DFT results

We ran PBEsol on rescaled r2SCAN geometries on interstitial O paired with Cu substituting for Ru in Ru (ruthenium metal) [P6₃/mmc, No. 194] (separated by 3.10 Å, 2 host atoms adjacent to both, 4 Ru around O, 96-site supercell) (remark: not checked against measurements; the interaction reaches far, so further shells and periodic images may matter) and found that its E_b (positive if bound) is 0.135 eV. When the V_Zr–He complex in ZrN (zirconium mononitride) [Fm3̄m, No. 225] (6-fold N-coordinated He, E_f(V_Zr) included, relative to He(g) and removed Zr in its elemental phase) is calculated with PBEsol on rescaled r2SCAN geometries (remark: not checked against measurements), the dissolution energy neglecting zero-point vibrations is 3.94 eV and the energy of dissolution (r2SCAN ZPVE included) is 4.03 eV. When the etch step (*O)3SiCl + HF(g) + H2O(g) → (*O)2SiClF + *OH + H2O(g) (HF breaking the Si-O back bond, with H2O as the proton's relay) on α-cristobalite SiO2(101) with 4.9 Cl per nm² (1.63 nm² cell) is calculated with RPBE//r2SCAN+rVV10 (remark: not checked against measurements; the product is barely a minimum), the adsorbed product complex energy with respect to the isolated reactants is 1.22 eV. When a cod adlayer on Rh(100) (1.16 nm² cell, cod: 1,5-cyclooctadiene) is calculated with r2SCAN+rVV10//rev-vdW-DF2 (remark: not checked against measurements), the mean adsorption energy (per adsorbate, negative for favorable adsorption) at a surface density of 0.9 nm⁻² is -2.82 eV, the mean adsorption energy (per adsorbate, negative for favorable adsorption) at a surface density of 1.7 nm⁻² is -2.77 eV and the mean adsorption energy (per adsorbate, negative for favorable adsorption) at a surface density of 3.4 nm⁻² is -2.15 eV. When a free-standing (110) film of 2 cation layers cut from tetragonal (P42/nmc) ZrO2 (indexed on a 3.6 × 3.6 × 5.2 Å cell, in-plane lattice relaxed, with areas as cut, bare) is calculated with one-shot HSE06 on r2SCAN+rVV10 orbitals and geometries (remark: not checked against measurements; the film left that phase as it relaxed, and what it became depends on the search; the k-mesh can miss a band edge), the VBM depth below the mean vacuum level of the two faces is 9.36 eV, the mean of the top- and bottom-surface EAs is 3.03 eV and the theoretical band gap (counting any surface states) is 6.3 eV. When vacancy-mediated tungsten diffusion in TaN (tantalum mononitride) [P6̄2m, No. 189] (substitutional on the Ta site, paired with V_Ta) is calculated with PBEsol on r2SCAN geometries (remark: not checked against measurements; a lower path may be missing; activation energies built on it missed their lab check), the E_m in the (001) plane is 4.50 eV, the upper bound on the migration barrier for three-dimensional diffusion is 5.57 eV and the maximum saddle-point energy of the dopant-moving jumps, with the lowest dopant–vacancy pair as zero is 4.50 eV. We ran RPBE ΔSCF on r2SCAN+rVV10 geometries on a Cl atom (bonded to Al, and to 2 Mo of the surface) of intact adsorbed AlMeCl2 on adsorbate-free Mo(110) (coverage = 0.89/nm2) (remark: not checked against measurements; at best metastable, as a reacted form is lower) and found that its core-level Cl 2p3/2 binding-energy shift (relative to Cl bonded to Al in gaseous AlMeCl2, after adding the adsorbate-free surface's work function) is -2.03 eV. We ran r2SCAN on the (Zn_Al + Hf_Al) complex in AlN (aluminum nitride) (net charge 0 e) and found that its q_Bader(N) for one atom 1.3 Å from the defect center is -2.03 e, its q_Bader(N) for one atom 2.2 Å from the defect center is -2.21 e, its average partial charge from Bader analysis of 2 nitrogen atoms 2.5 Å away from the defect center is -2.25 e, its average partial charge from Bader analysis of 2 nitrogen atoms 3.2 Å away from the defect center is -2.21 e, its q_Bader(N) for one atom 3.4 Å from the defect center is -2.25 e and its average partial charge from Bader analysis of 2 aluminum atoms 3.9 Å away from the defect center is 2.42 e. When the recoil ejection of O from the surface of pristine Cu(111) after an uptake of 1.5 O atoms nm⁻² (one trajectory with 5.02 eV imparted along the outward normal to the topmost atom, O, held to the surface by 3 O-Cu bonds, 0.66 nm² surface cell at 0 K) is calculated with r2SCAN molecular dynamics (remark: may be off, as the trajectory didn't conserve energy well), the F_restoring on O at t = 7.23 fs is 3.85 eV/Å, the F_restoring on O at t = 16.52 fs is 2.77 eV/Å, the F_restoring on O at t = 30.03 fs is 1.22 eV/Å, the F_restoring on O at t = 47.73 fs is 0.71 eV/Å and the F_restoring on O at t = 71.73 fs is 0.22 eV/Å. When the elementary step SiI₂CH₂CHCH₂* → SiICH₂CHCH₂* + I* at the Co/Si-terminated (110) surface of CoSi₂ is calculated with r2SCAN+rVV10//rev-vdW-DF2 (remark: the same calculation in rev-vdW-DF2 missed its lab check), the activation energy from the adsorbed reactant is 0.09 eV. When SiH₂I adsorbed on Si-terminated IrSi(011) (axes b < a < c) precovered with 8.9 Cl per nm² (1.57 nm² surface supercell) is calculated with r2SCAN+rVV10//rev-vdW-DF2 (remark: the same calculation in rev-vdW-DF2 missed its lab check on clean surfaces; an adsorbed state may be short-lived), the E_ads − E_ads(clean surface), positive if weaker is 0.52 eV. We ran r2SCAN on crystalline Si₃Ge (P-4m2) with 3.8×10²⁰ cm⁻³ of Bi impurities at 1.04% Si-site occupancy (ordered alloy host, neutral periodic dopants, site surrounded by 2 Si and 2 Ge, undoped r2SCAN lattice kept, Wyckoff site symmetry mm2, no SOC) (remark: not checked against measurements; another form is close in energy, and other methods may prefer it) and found that its cell volume times rms matrix element of the dopant potential between conduction states separated by 0.57 Å⁻¹ and lying 0.21 eV from the band edge is 46 eV Å³.